Simulation summary

tetragonal Ir4Cu3Al (I4/mmm, #139) by PET-OMAD-S (machine-learned potential) => lowest optical phonon frequency at Γ (imaginary shown as negative) 84.31 cm⁻¹
Al4NbC5 (I4/m), on the lattice of Hf4NbC5 by r2SCAN => avg. NN distance rNN 2.263 Å, average Al-site bond length (6 nearest neighbors) 2.306 Å